With r²SCAN, we obtain for Nb2LaFr3O8 (P-3m1) a calculated bandgap of 4.83 eV.
Calculations on BaMgPdAl (R3m) with r²SCAN yield a minimum palladium–aluminum bond distance d_min of 2.61 Å, a minimum magnesium–palladium bond distance d_min of 2.73 Å and a minimum barium–magnesium bond distance d_min of 3.46 Å.
Calculations on C12H12BIN2O3 (P-1) with r2SCAN+rVV10 yield a calculated bandgap of 2.81 eV.
With r2SCAN+U+rVV10, we obtain for K2InTiI6 (P1) a magnetization M of 0.00 μB/atom.
With r²SCAN, we obtain for Hf8C3N4 (C2/m) an abs. cross section per particle volume (small sphere in water, 400–700 nm) of 24 μm²/μm³ and an abs. cross section per particle volume (small sphere in water, 700–1350 nm) of 6.3 μm²/μm³.
Calculations on PtYCa2O6 (P21/c) with r²SCAN yield a size of the spin moment per platinum atom with spin-orbit interaction included of 0.14 μB and a total spin magnetic moment with spin-orbit coupling of 0.42 μB per formula unit.
Calculations on Y4Bi2S9 (P-3c1) with r2SCAN+rVV10 shifted to the HSE06 gap yield a n_⊥c (λ = 589 nm) of 2.96 and an index of refraction for c-polarized light (589 nm) of 2.91.
Calculations on Pb2Cd3(SeO3)4I2 (P2/c) with r²SCAN yield a formation energy per atom of -1.08 eV/atom.
With r2SCAN+rVV10, we obtain for Rb4ScPu3S8 (R-3m) a Sc magnetic moment of 0.03 μB and a Pu magnetic moment of 4.73 μB.
With r²SCAN, we obtain for TaYGd2O7 (Cmcm) an electron effective mass along c of 1.2 m0, a m_e* along b of 3.1 m0 and an a-axis electron effective mass of 5.2 m0.
With r²SCAN, we obtain for Sn3FeSr (I4mm) a ħω_p of 3.79 eV, an rms Fermi velocity ⟨v_F²⟩^(1/2) of 4.94 ×10⁵ m/s, a λ × ρ_0 of 19.6 ×10⁻¹⁶ Ω m², a lowest plasma frequency ω_p of 3.29 eV, a maximum plasma frequency of 4.02 eV and a product of bulk resistivity and mean free path (ρ_0λ) along the optimal axis of 17.7 ×10⁻¹⁶ Ω m².
Calculations on Zr4CoCuP2 (Pm) with r²SCAN yield a 4d-projected electron count per Zr site in the occupied bands of 3.2, a centroid of the occupied Zr 4d PDOS (E_F = 0) of -2.10 eV, a 3d-projected electron count per Co site in the occupied bands of 7.8, a centroid of the occupied Co 3d PDOS (E_F = 0) of -2.06 eV, a 3d-projected electron count per Cu site in the occupied bands of 9.6 and a centroid of the occupied Cu 3d PDOS (E_F = 0) of -3.80 eV.
With r2SCAN+rVV10, we obtain for Bi3InSr3 (Pnma) a minimum indium–bismuth bond distance d_min of 2.97 Å and a minimum strontium–bismuth bond distance d_min of 3.35 Å.
Calculations on FeCo (P-3m1) with r²SCAN yield a minimum iron–cobalt bond distance d_min of 2.42 Å.
With r²SCAN, we obtain for PdRh3La2As4 (P-4m2) a maximum ρλ over the transport axes of 36.0 ×10⁻¹⁶ Ω m² and a degree of transport spin polarisation of 9 %.
Calculations on SnLiCsTe2 (C2/m) with r2SCAN+rVV10 yield an average partial charge on cesium by Bader partitioning of 0.77 e, an average partial charge on lithium by Bader partitioning of 0.87 e, an average partial charge on tin by Bader partitioning of 0.55 e and an average partial charge on tellurium by Bader partitioning of -1.10 e.